[CHGNet 0.3.0 (machine-learned potential)] CrSO6 (P4/mmm): Hill-averaged shear modulus GH = 59.14 GPa, Hill-averaged Young's modulus = 149.6 GPa, stiffness matrix element C11 = 347.3 GPa, stiffness matrix element C12 = -2.69 GPa, stiffness matrix element C13 = -18.54 GPa, stiffness matrix element C33 = 339.5 GPa
[DFT (LDA)] Rb2AsSnH (P21/m): calculated band gap Eg = 0.4 eV
[PET-MAD-S 1.6+D3(BJ) (machine-learned potential)] Cd4S2SeTe (Pmm2): average volume per atom = 28 Å3/atom
[HSE06@PBE] scotlandite (PbSO3), +3.6% shear, axes [010] and [100]: calculated min. direct gap = 4.353 eV
[DFT (LDA)] Li5BiO5 (C2/m): formation energy per atom = -1.9 eV atom⁻¹
[DFT-r2SCAN] ErIrSi3 (I4mm), uniaxial strain ∥ [001]: +0.8%: density of states within about 0.2 eV of the Fermi energy = 1.101 states/eV per atom, DOS spin polarization near EF = -79.48 %, highest spin magnetic moment among all atomic sites = 2.564 μB, E_strain = 0.602 meV/atom, uniaxial stress σ (positive in tension) = 1.446 GPa
[DFT-PBEsol] SnTiF6 (Fm-3m): median of the optical transition energies = 5.850 eV
[r2SCAN-L] Ta2IrAl3 (P63/mmc), at 8 GPa: average volume per atom = 15 Å3/atom